At the r2SCAN on r2SCAN+rVV10 geometries level, 2H-MoTe2 (space group P63/mmc) with V replacing 2% of the Mo atoms (2.6×10²⁰ cm⁻³) (bulk layered structure, periodically repeated neutral impurities, r2SCAN+rVV10 lattice of the pure host, spin-orbit coupling not included) (remark: not checked against measurements) shows a conduction valley energy at K relative to the CB edge, undoped host of 0.138 eV, a change on doping in the energy of the conduction valley at K relative to the band edge of -0.003 eV, an energy depth of the K valence valley under the valence band edge, undoped host of 0.071 eV and a Δ depth of the K valence valley below the valence band edge, doped vs. undoped of -0.016 eV. At the LAK on r2SCAN+rVV10 geometries level, 2H-MoS2 (P63/mmc) containing 2.3×10²¹ cm⁻³ substitutional O_S defects (6.25% of S sites) (bulk layered structure, periodically repeated neutral impurities, r2SCAN+rVV10 lattice of the pure host, spin-orbit coupling not included) (remark: not checked against measurements) shows a conduction valley energy at K relative to the CB edge, undoped host of 0.039 eV and a change on doping in the energy of the conduction valley at K relative to the band edge of -0.195 eV. According to TASK on r2SCAN+rVV10 geometries, V-substituted 2H-MoTe2 (P63/mmc, 12.5% of the Mo sublattice, 1.6×10²¹ dopants/cm³) (bulk layered structure, periodically repeated neutral impurities, r2SCAN+rVV10 lattice of the pure host, spin-orbit coupling not included) (remark: not checked against measurements; its carriers are neither clearly free nor bound) has a conduction valley energy at K relative to the CB edge, undoped host of 0.027 eV, a change on doping in the energy of the conduction valley at K relative to the band edge of -0.003 eV and an energy depth of the K valence valley under the valence band edge, undoped host of 0.038 eV.